Crystal & Symmetry & Method & D$_{calc}$ [g/cm3] & ΔE vs. competing phases [meV per atom] & Cohesive energy [eV per atom] & Density of states at the Fermi level [per eV per atom] \\
\hline
monoclinic Y$_2$ThRu$_2$ & #15 & r2SCAN & 8.59 & 1 & 5.77 & 0.34 \\